Calculated properties

Ga2NP in R3m, on the lattice of Al2NP; DFT-PBE; mean density of states in a window of roughly ±0.2 eV centred on E<sub>F</sub>: 0.076 states/eV per atom
HfVN<sub>2</sub> in P4/mmm, using the HfNbN<sub>2</sub> cell parameters; DFT-r2SCAN; mean density of states in a window of roughly ±0.2 eV centred on E<sub>F</sub>: 0.403 states/eV per atom; mean Fermi velocity ⟨v<sub>F</sub>⟩: 3.730 10⁵ m/s; spin polarization near E<sub>F</sub>: 57.63 %; largest local magnetic moment (spin contribution): 2.016 μ_B
Cs2HfPAs in Immm; DFT-PBE; mean density of states in a window of roughly ±0.2 eV centred on E<sub>F</sub>: 1.089 states/eV per atom
NbZrN<sub>2</sub> in P-6m2; DFT-PBE; mean density of states in a window of roughly ±0.2 eV centred on E<sub>F</sub>: 0.394 states/eV per atom
Ti<sub>2</sub>TaNbN<sub>4</sub> in P2/m, sheared by +1.2% between the [001] and [010] axes; DFT-PBE; mean density of states in a window of roughly ±0.2 eV centred on E<sub>F</sub>: 0.444 states/eV per atom; energy relative to the unstrained structure: 0.726 meV/atom; shear stress: 1.924 GPa
PtNiGeSi in Pmn2<sub>1</sub>, (100)-plane biaxial strain: +1.6%; SCAN; mean density of states in a window of roughly ±0.2 eV centred on E<sub>F</sub>: 0.311 states/eV per atom
CaPt<sub>5</sub> in P6/mmm, (11-20)-plane biaxial strain: -1%; DFT (LDA); mean density of states in a window of roughly ±0.2 eV centred on E<sub>F</sub>: 0.559 states/eV per atom
CaAgGe in P-62m, +1.5% biaxial strain in (0001), no Poisson relaxation; DFT-PBEsol; mean density of states in a window of roughly ±0.2 eV centred on E<sub>F</sub>: 0.546 states/eV per atom; energy relative to the unstrained structure: 3.858 meV/atom; mean in-plane stress (negative in compression): 2.093 GPa